{"formula": "MnCa2I6", "sg": "P-31m, trigonal", "xc": "rev-vdW-DF2", "lattice parameter a [Å]": 7.525, "c-axis length [Å]": 6.926, "ρ_calc [g/cm³]": 4.383, "mean nearest-neighbor separation [Å]": 2.971, "shortest I–neighbor distance in the first coordination shell [Å]": 2.930, "longest I–X distance (X = first-shell neighbor) [Å]": 3.113}